r²SCAN run on intermetallic ScCuZn (Amm2, #38) finished: unscreened Drude ħω_p = 3.48 eV, unscreened plasma energy (minimum over polarisation directions) = 2.44 eV, lowest bulk plasmon energy = 13.03 eV, quasi-static Q_LSPR (−ε1/ε2) at 633 nm = 0.56, solar absorptance αs (opaque) = 37 %, T_lum (film thickness 10 nm) = 34 %
r²SCAN+U run on CrPaRuO6 (chromium protactinium ruthenium oxide) (P-31c, #163) finished: electron effective mass m* = 6.10 m_0
r²SCAN+rVV10 run on SrSnSeS (Pmm2) finished: effective electron mass in the c direction = 0.16 m_0, effective electron mass in the a direction = 0.37 m_0, me* along b = 0.62 m_0
r²SCAN shifted to the HSE06 gap run on PuClF (P-6m2) finished: zero-frequency electronic refractive index = 2.78, high-frequency relative permittivity = 7.74, refractive index n (λ = 589 nm) = 2.72, birefringence Δn at long wavelengths = 1.585, refractive-index anisotropy at 589 nm = 1.470, direct absorption onset at α = 1 μm⁻¹ = 1.16 eV